Calculated properties

Crystal	Space group	Theory	Result
C7H13NO8	P21	r²SCAN+rVV10 shifted to the HSE06 gap	threshold energy for direct absorption of 1 per micrometer 6.32 eV; computed E_onset − Eg 0.18 eV; threshold energy for direct absorption of 10 per micrometer 6.36 eV; direct optical absorption coefficient α at λ = 589 nm 0.00 per μm; ideal solar cell efficiency η (thickness L = 0.5 μm, direct absorption) 0.0 %
CrPdPt4	Pmmm	DFT (r2SCAN)	computed SOC-corrected band gap 0.00 eV
In₃AgMg₂	#25	DFT (r2SCAN)	Bader volume averaged over Mg sites 8.2 Å³; Bader volume averaged over Ag sites 27.3 Å³; Bader volume averaged over In sites 31.0 Å³
InMg₂Rb₂Br₇	#139	r²SCAN+rVV10	electron effective mass in the ab plane 0.37 m₀; c-axis electron effective mass 1.6 m₀
ZnBa₈	#69	DFT (r2SCAN)	zz component of the Zn electric-field-gradient tensor in its principal axis system -2.78 ×10²¹ V/m²; (Vxx − Vyy)/Vzz at the Zn site 0.32; magnitude of CQ(Zn) 8.20 MHz; highest nuclear quadrupole resonance frequency of zinc 2.41 MHz
AlLaBaTe₄	#11	r²SCAN + spin-orbit coupling	spin splitting of the valence band 0.00 meV; valence-band spin-splitting coefficient α 0.00 eV Å; spin splitting of the conduction band 0.00 meV; conduction-band spin-splitting coefficient α 0.00 eV Å
C₁₆H₂₀Mo₆N₆O₂₂Zn	#2	r²SCAN+rVV10	first-neighbor distance r(Zn–O) 2.03 Å
AlGaRuCo	#216	DFT (r2SCAN)	logarithmic volume derivative of the magnetic moment 6.93; incompressibility K 186 GPa